Calculations on TaCl₅ adsorbed on the N-terminated (101̄1) surface of ε-TaN with detailed balance with unit sticking on r2SCAN+rVV10//rev-vdW-DF2 (remark: the same calculation in rev-vdW-DF2 missed its lab check on binding energies) yield a log10 of the desorption rate constant in s⁻¹ at 200 °C of -30.1, a log10 of the desorption rate constant in s⁻¹ at 300 °C of -21.9 and a log10 of the desorption rate constant in s⁻¹ at 400 °C of -16.1.
Calculations on F atom loss from gaseous (CF₃)₂CHOH to form CF₃CH(CF₂)OH (parent molecule: hexafluoroisopropanol) with PBE0-D3(BJ)//ωB97X-D3(BJ) (remark: not checked against measurements) yield a ΔE_diss(0 K) of 5.16 eV.